Computed values

gaseous SiH3(SiMe3), name: (trimethylsilyl)silane by ωB97M-V//ωB97X-D3(BJ) → energy of the relaxed cation relative to the cation at the neutral geometry -0.90 eV
clean Ru(0001), surface Ru atom (bonded to 9 Ru, and to O of the adsorbate; level with the adsorbate-free surface's top heavy atom) beside intact adsorbed MeCHO, θ = 0.99 nm⁻² by RPBE ΔSCF on r²SCAN+rVV10 geometries (remark: at best metastable, as a reacted form is lower) → Ru 3d5/2 BE (vs. EF, one-point calibration to experiment) 279.82 eV, Ru 3d5/2 BE shift from the substrate signal -0.17 eV
reaction Ti(N(CH3)2)2(NH)* → Ti(N(CH3)2)2* + NH* on N/Ti-terminated TiN(100) by optB88-vdW//rev-vdW-DF2 (remark: the same calculation in rev-vdW-DF2 missed its lab check) → activation energy from the adsorbed reactant 2.54 eV
amorphous multicomponent oxide with In, Ga and Zn cations in a mole ratio of 1:2:1, O atom (bonded to 3 Ga; 2.68 Å from the defect) at an O vacancy (charge 0; the missing O was bonded to 2 Ga and 1 Zn; nearest metals Zn at 1.6 Å, Ga at 1.6 Å, Ga at 1.6 Å, Ga at 3.1 Å and Ga at 3.3 Å) by r2SCAN meta-GGA (remark: such values missed their lab check; a learned potential made the glass) → NQCC C_Q for ¹⁷O 6.54 MHz, asymmetry parameter of the nuclear quadrupole interaction 0.15
one Re atom on free-standing graphene with a six-atom hole (one ring) whose 6 rim atoms each carry one H, at the transition state for passing through by r²SCAN+rVV10 → energy penalty for distorting the sheet 2.66 eV
gas-phase reaction CH3NNH → CH3 + NHN by a collision-limit estimate on ωB97M-V//PBE0-D3(BJ) with Lindemann falloff (remark: not checked against measurements) → log10 of an upper bound on the rate constant in s⁻¹ at 300 °C, in 100 Pa of N₂ -5.7
the gas-phase dissociation SnH3(SiMe3)⁻ → SnH2(SiMe3) + H⁻ by ωB97M-V//ωB97X-D3(BJ) (remark: not checked against measurements; the ion is at best metastable) → energy of dissociation at 0 K 1.92 eV
the gas-phase dissociative ionization e⁻ + TaCl4(O2CH) → TaCl4⁺ + O2CH + 2 e⁻ by ωB97M-V//ωB97X-D3(BJ) (remark: not checked against measurements) → thermochemical threshold at 0 K 11.47 eV
surface reaction Mo(NH)F₄(ads) → MoNF₄(ads) + H(ads) on the Mo/N-terminated (001) plane of β-Mo₂N by rev-vdW-DF2 (remark: this method missed its lab check) → activation energy from the adsorbed reactant 1.35 eV
4H-SiC (P63mc), interstitial N, 4H polytype, neutral, 1 unpaired electron, 1e20 defects/cm³, averaged over directions by r²SCAN + T-matrix and Boltzmann transport (remark: this method missed its lab check; leaves out scattering by the defect's spin or reorientation) → κ_lat at 300 K with boundary scattering (L = 20 nm) 25.7 W/mK, κ_lat at 300 K with boundary scattering (L = 100 nm) 56.5 W/mK, κ_lat at 300 K with boundary scattering (L = 1000 nm) 112 W/mK
wurtzite-structure GaN containing 4.17 at.% calcium and 4.17 at.% hafnium relative to total cations, zero external stress, random alloy modelled by one Ga₄₄Ca₂Hf₂N₄₈ SQS, no domain walls by DFT-LDA (remark: the same calculation in r2SCAN+rVV10 missed its lab check) → piezoelectric strain coefficient d33 4.2 pm/V, piezoelectric strain coefficient d31 -2.0 pm/V, piezoelectric strain coefficient d15 -3.7 pm/V, film piezoelectric modulus d33,f under substrate clamping, along c 2.95 pm/V
B2 NiAl (Pm-3m), Si on Al's site by r2SCAN meta-GGA (remark: not checked against measurements) → elastic dipole P, with Pij = P δij (positive for expansion of the host) -2.3 eV
low-cristobalite SiO₂ (101) facet terminated by single silanols at 4.9/nm², O atom (in C9H17HfN2O3; bonded to O and C; accepting an H bond from O) of the adsorbed product of the step O-Hf(C5H5)(NMe2)2* + O3 → O-Hf(C5H5)(NMe2)(NMeCH2-OOOH)* (earlier: HfCp(NMe2)3 binds at O-H and loses NMe2 as HNMe2), θ = 0.61 nm⁻² by r²SCAN ΔSCF on r²SCAN+rVV10 geometries (remark: not checked against measurements; the product may have lower forms; less sure, as electrons probably drifted into a level that the hole pulls down) → O 1s CLS vs. O-bonded O in gas-phase O₃ -2.56 eV, final-state part of ΔBE(O 1s) vs. O bonded to O in O₃(g) -1.94 eV
Al(CH3CH(CH2)CH3)I2 adsorbed on Al-terminated Al3Ta(110) by rev-vdW-DF2 (remark: this method missed its lab check on binding energies) → harmonic Gibbs free energy of adsorption at 10 Pa and 200 °C -0.88 eV, harmonic Gibbs free energy of adsorption at 10 Pa and 300 °C -0.59 eV, harmonic Gibbs free energy of adsorption at 10 Pa and 400 °C -0.30 eV
tetragonal ordered Ge₀.₂₅Si₀.₇₅ (P4̄m2), Li_Si, ordered alloy, 2g site coordinated by 2 Si and 2 Ge, mean distance 2.38 Å by r2SCAN meta-GGA → closest lithium–silicon distance, charge state 0 2.36 angstrom, distance of the Li atom from the lattice site, charge 0 0.48 angstrom, closest lithium–silicon distance, charge state -2 2.36 angstrom, distance of the Li atom from the lattice site, charge -2 0.07 angstrom
WF₆ adsorbed on germanium (100)-(2×1) terminated with one Cl per dimer atom, adsorbed without dissociation, 0.78/nm² by HSE06-D3//r²SCAN+rVV10 (remark: not checked against measurements) → adsorption energy (negative if bound) -0.29 eV